We ran DFT-r2SCAN on Sr₃Zn₂P₄ in C2/m, #12 (at a temperature of 600 K) and found that its κ_L ∥ a (within one 100 nm grain) is 1.2 W m⁻¹ K⁻¹, its lattice contribution to the thermal conductivity along b within one grain of size 100 nm is 1.7 W m⁻¹ K⁻¹ and its single-grain lattice thermal conductivity κ_l (c axis, 100 nm grain) is 1.1 W m⁻¹ K⁻¹.
When distorted perovskite strontium hafnium sulfide (at a temperature of 600 K) is calculated with DFT-r2SCAN, the κ_L ∥ a (within one 100 nm grain) is 1.1 W m⁻¹ K⁻¹, the lattice contribution to the thermal conductivity along b within one grain of size 100 nm is 1.1 W m⁻¹ K⁻¹ and the single-grain lattice thermal conductivity κ_l (c axis, 100 nm grain) is 0.93 W m⁻¹ K⁻¹.
When NbO₂I in Pnma, #62 (at a temperature of 300 K) is calculated with r2SCAN+rVV10, the κ_L ∥ a (within one 100 nm grain) is 0.56 W m⁻¹ K⁻¹, the lattice contribution to the thermal conductivity along b within one grain of size 100 nm is 7.7 W m⁻¹ K⁻¹ and the single-grain lattice thermal conductivity κ_l (c axis, 100 nm grain) is 8.9 W m⁻¹ K⁻¹.
When PbMnO(BO₃) in Pnma, #62 (at a temperature of 600 K) is calculated with r2SCAN+U, the κ_L ∥ a (within one 100 nm grain) is 0.94 W m⁻¹ K⁻¹, the lattice contribution to the thermal conductivity along b within one grain of size 100 nm is 1.8 W m⁻¹ K⁻¹ and the single-grain lattice thermal conductivity κ_l (c axis, 100 nm grain) is 1.4 W m⁻¹ K⁻¹.
When HoCrTeO6 in P-31c (at 600 K) is calculated with r2SCAN+U, the κ_L ∥ a (within one 100 nm grain) is 4.6 W m⁻¹ K⁻¹, the lattice contribution to the thermal conductivity along b within one grain of size 100 nm is 4.6 W m⁻¹ K⁻¹ and the single-grain lattice thermal conductivity κ_l (c axis, 100 nm grain) is 3.7 W m⁻¹ K⁻¹.
We ran DFT-r2SCAN on Cs₂NaGaF₆ in R3̄m, #166 (at a temperature of 300 K) and found that its κ_L ∥ a (within one 100 nm grain) is 1.0 W m⁻¹ K⁻¹, its lattice contribution to the thermal conductivity along b within one grain of size 100 nm is 1.0 W m⁻¹ K⁻¹ and its single-grain lattice thermal conductivity κ_l (c axis, 100 nm grain) is 0.89 W m⁻¹ K⁻¹.
When BaMn₂(PO₄)₂ in R3̄, #148 (at a temperature of 600 K) is calculated with r2SCAN+U, the κ_L ∥ a (within one 100 nm grain) is 1.5 W m⁻¹ K⁻¹, the lattice contribution to the thermal conductivity along b within one grain of size 100 nm is 1.5 W m⁻¹ K⁻¹ and the single-grain lattice thermal conductivity κ_l (c axis, 100 nm grain) is 0.90 W m⁻¹ K⁻¹.
We ran DFT-r2SCAN on EuBi₂O₄I in P4/mmm, #123 (at a temperature of 600 K) and found that its κ_L ∥ a (within one 100 nm grain) is 3.5 W m⁻¹ K⁻¹, its lattice contribution to the thermal conductivity along b within one grain of size 100 nm is 3.5 W m⁻¹ K⁻¹ and its single-grain lattice thermal conductivity κ_l (c axis, 100 nm grain) is 0.56 W m⁻¹ K⁻¹.
When CaBi₂O₄ in C2/m, #12 (at a temperature of 600 K) is calculated with r2SCAN+rVV10, the κ_L ∥ a (within one 100 nm grain) is 1.1 W m⁻¹ K⁻¹, the lattice contribution to the thermal conductivity along b within one grain of size 100 nm is 3.0 W m⁻¹ K⁻¹ and the single-grain lattice thermal conductivity κ_l (c axis, 100 nm grain) is 1.5 W m⁻¹ K⁻¹.
When Nb₂Te₃ in C2/m, #12 (at a temperature of 300 K) is calculated with r2SCAN+rVV10 (remark: metallic, and in good metals electrons carry most of the heat; the lattice part leaves out scattering by electrons, so may be too high), the κ_L ∥ a (within one 100 nm grain) is 1.3 W m⁻¹ K⁻¹, the lattice contribution to the thermal conductivity along b within one grain of size 100 nm is 2.5 W m⁻¹ K⁻¹ and the single-grain lattice thermal conductivity κ_l (c axis, 100 nm grain) is 2.0 W m⁻¹ K⁻¹.
We ran r2SCAN+U on LiMn(SO₄)(OH) (lithium manganese hydroxysulfate) in P2₁/c, #14 (at a temperature of 300 K) and found that its κ_L ∥ a (within one 100 nm grain) is 1.6 W m⁻¹ K⁻¹, its lattice contribution to the thermal conductivity along b within one grain of size 100 nm is 2.6 W m⁻¹ K⁻¹ and its single-grain lattice thermal conductivity κ_l (c axis, 100 nm grain) is 2.3 W m⁻¹ K⁻¹.
When LiScF₄ (lithium scandium tetrafluoride) in I4₁/a, #88 (at a temperature of 600 K) is calculated with DFT-r2SCAN, the κ_L ∥ a (within one 100 nm grain) is 2.7 W m⁻¹ K⁻¹, the lattice contribution to the thermal conductivity along b within one grain of size 100 nm is 2.7 W m⁻¹ K⁻¹ and the single-grain lattice thermal conductivity κ_l (c axis, 100 nm grain) is 3.0 W m⁻¹ K⁻¹.
When Sr₂GdO₄ in Pbam, #55 (at a temperature of 300 K) is calculated with DFT-r2SCAN, the κ_L ∥ a (within one 100 nm grain) is 3.1 W m⁻¹ K⁻¹, the lattice contribution to the thermal conductivity along b within one grain of size 100 nm is 3.0 W m⁻¹ K⁻¹ and the single-grain lattice thermal conductivity κ_l (c axis, 100 nm grain) is 5.1 W m⁻¹ K⁻¹.
When clinopyroxene NaGe₂VO₆ (at a temperature of 600 K) is calculated with r2SCAN+U, the κ_L ∥ a (within one 100 nm grain) is 2.0 W m⁻¹ K⁻¹, the lattice contribution to the thermal conductivity along b within one grain of size 100 nm is 2.2 W m⁻¹ K⁻¹ and the single-grain lattice thermal conductivity κ_l (c axis, 100 nm grain) is 3.0 W m⁻¹ K⁻¹.
We ran DFT-r2SCAN on SrGeV₂O₈ in C2/c, #15 (at a temperature of 300 K) and found that its κ_L ∥ a (within one 100 nm grain) is 1.8 W m⁻¹ K⁻¹, its lattice contribution to the thermal conductivity along b within one grain of size 100 nm is 3.0 W m⁻¹ K⁻¹ and its single-grain lattice thermal conductivity κ_l (c axis, 100 nm grain) is 1.9 W m⁻¹ K⁻¹.
When AgMn₂InSe₄ in I4̄2m, #121 (at a temperature of 300 K) is calculated with r2SCAN+rVV10, the κ_L ∥ a (within one 100 nm grain) is 1.1 W m⁻¹ K⁻¹, the lattice contribution to the thermal conductivity along b within one grain of size 100 nm is 1.1 W m⁻¹ K⁻¹ and the single-grain lattice thermal conductivity κ_l (c axis, 100 nm grain) is 0.99 W m⁻¹ K⁻¹.
We ran DFT-r2SCAN on Sr₆HoSc(BO₃)₆ in R3̄, #148 (at a temperature of 300 K) and found that its κ_L ∥ a (within one 100 nm grain) is 1.3 W m⁻¹ K⁻¹, its lattice contribution to the thermal conductivity along b within one grain of size 100 nm is 1.3 W m⁻¹ K⁻¹ and its single-grain lattice thermal conductivity κ_l (c axis, 100 nm grain) is 1.5 W m⁻¹ K⁻¹.
When sarcopside-type cobalt phosphate (at a temperature of 300 K) is calculated with r2SCAN+U, the κ_L ∥ a (within one 100 nm grain) is 3.0 W m⁻¹ K⁻¹, the lattice contribution to the thermal conductivity along b within one grain of size 100 nm is 3.9 W m⁻¹ K⁻¹ and the single-grain lattice thermal conductivity κ_l (c axis, 100 nm grain) is 2.9 W m⁻¹ K⁻¹.
When NbS3-I in P-1 (at 300 K) is calculated with r2SCAN+rVV10, the κ_L ∥ a (within one 100 nm grain) is 9.2 W m⁻¹ K⁻¹, the lattice contribution to the thermal conductivity along b within one grain of size 100 nm is 12 W m⁻¹ K⁻¹ and the single-grain lattice thermal conductivity κ_l (c axis, 100 nm grain) is 0.79 W m⁻¹ K⁻¹.
When Mg₂ZnN₂ in C2/m, #12 (at a temperature of 600 K) is calculated with DFT-r2SCAN, the κ_L ∥ a (within one 100 nm grain) is 2.6 W m⁻¹ K⁻¹, the lattice contribution to the thermal conductivity along b within one grain of size 100 nm is 3.5 W m⁻¹ K⁻¹ and the single-grain lattice thermal conductivity κ_l (c axis, 100 nm grain) is 2.7 W m⁻¹ K⁻¹.
We ran DFT-r2SCAN on orthorhombic copper niobate (at a temperature of 600 K) and found that its κ_L ∥ a (within one 100 nm grain) is 2.1 W m⁻¹ K⁻¹, its lattice contribution to the thermal conductivity along b within one grain of size 100 nm is 2.6 W m⁻¹ K⁻¹ and its single-grain lattice thermal conductivity κ_l (c axis, 100 nm grain) is 2.6 W m⁻¹ K⁻¹.
We ran DFT-r2SCAN on Er3BeCrS7 in P63 (at 300 K) and found that its κ_L ∥ a (within one 100 nm grain) is 0.90 W m⁻¹ K⁻¹, its lattice contribution to the thermal conductivity along b within one grain of size 100 nm is 0.90 W m⁻¹ K⁻¹ and its single-grain lattice thermal conductivity κ_l (c axis, 100 nm grain) is 2.0 W m⁻¹ K⁻¹.
When Ca3Ga2N4 in C2/c (at 300 K) is calculated with DFT-r2SCAN, the κ_L ∥ a (within one 100 nm grain) is 3.2 W m⁻¹ K⁻¹, the lattice contribution to the thermal conductivity along b within one grain of size 100 nm is 3.1 W m⁻¹ K⁻¹ and the single-grain lattice thermal conductivity κ_l (c axis, 100 nm grain) is 3.8 W m⁻¹ K⁻¹.
When Zn₃CrN₄ in Pmn2₁, #31 (at a temperature of 300 K) is calculated with DFT-r2SCAN, the κ_L ∥ a (within one 100 nm grain) is 8.9 W m⁻¹ K⁻¹, the lattice contribution to the thermal conductivity along b within one grain of size 100 nm is 8.0 W m⁻¹ K⁻¹ and the single-grain lattice thermal conductivity κ_l (c axis, 100 nm grain) is 10 W m⁻¹ K⁻¹.
We ran DFT-r2SCAN on SnTaO3 in C2 (at 300 K) and found that its κ_L ∥ a (within one 100 nm grain) is 3.1 W m⁻¹ K⁻¹, its lattice contribution to the thermal conductivity along b within one grain of size 100 nm is 2.9 W m⁻¹ K⁻¹ and its single-grain lattice thermal conductivity κ_l (c axis, 100 nm grain) is 1.7 W m⁻¹ K⁻¹.
When Sr₄PBr₅ in C2/m, #12 (at a temperature of 300 K) is calculated with r2SCAN+rVV10, the κ_L ∥ a (within one 100 nm grain) is 0.85 W m⁻¹ K⁻¹, the lattice contribution to the thermal conductivity along b within one grain of size 100 nm is 1.5 W m⁻¹ K⁻¹ and the single-grain lattice thermal conductivity κ_l (c axis, 100 nm grain) is 0.64 W m⁻¹ K⁻¹.
We ran DFT-r2SCAN on Mg3BeAl8O16 in P63mc (at 600 K) and found that its κ_L ∥ a (within one 100 nm grain) is 8.0 W m⁻¹ K⁻¹, its lattice contribution to the thermal conductivity along b within one grain of size 100 nm is 8.0 W m⁻¹ K⁻¹ and its single-grain lattice thermal conductivity κ_l (c axis, 100 nm grain) is 6.7 W m⁻¹ K⁻¹.
When Ba₂CaUO₆ in P2₁/c, #14 (at a temperature of 300 K) is calculated with DFT-r2SCAN, the κ_L ∥ a (within one 100 nm grain) is 1.4 W m⁻¹ K⁻¹, the lattice contribution to the thermal conductivity along b within one grain of size 100 nm is 1.4 W m⁻¹ K⁻¹ and the single-grain lattice thermal conductivity κ_l (c axis, 100 nm grain) is 1.3 W m⁻¹ K⁻¹.
We ran DFT-r2SCAN on Zn2Al2S5 in P21 (at 300 K) and found that its κ_L ∥ a (within one 100 nm grain) is 3.0 W m⁻¹ K⁻¹, its lattice contribution to the thermal conductivity along b within one grain of size 100 nm is 4.1 W m⁻¹ K⁻¹ and its single-grain lattice thermal conductivity κ_l (c axis, 100 nm grain) is 2.8 W m⁻¹ K⁻¹.
We ran DFT-r2SCAN on Sr₂CaRhO₆ in P2₁/c, #14 (at a temperature of 300 K) and found that its κ_L ∥ a (within one 100 nm grain) is 1.8 W m⁻¹ K⁻¹, its lattice contribution to the thermal conductivity along b within one grain of size 100 nm is 1.8 W m⁻¹ K⁻¹ and its single-grain lattice thermal conductivity κ_l (c axis, 100 nm grain) is 2.0 W m⁻¹ K⁻¹.
When SrMg2Ga2N4 in Cm (at 300 K) is calculated with DFT-r2SCAN, the κ_L ∥ a (within one 100 nm grain) is 3.9 W m⁻¹ K⁻¹, the lattice contribution to the thermal conductivity along b within one grain of size 100 nm is 9.1 W m⁻¹ K⁻¹ and the single-grain lattice thermal conductivity κ_l (c axis, 100 nm grain) is 3.7 W m⁻¹ K⁻¹.
We ran DFT-r2SCAN on BaAlH₅ in Pna2₁, #33 (at a temperature of 300 K) and found that its κ_L ∥ a (within one 100 nm grain) is 1.7 W m⁻¹ K⁻¹, its lattice contribution to the thermal conductivity along b within one grain of size 100 nm is 1.6 W m⁻¹ K⁻¹ and its single-grain lattice thermal conductivity κ_l (c axis, 100 nm grain) is 2.1 W m⁻¹ K⁻¹.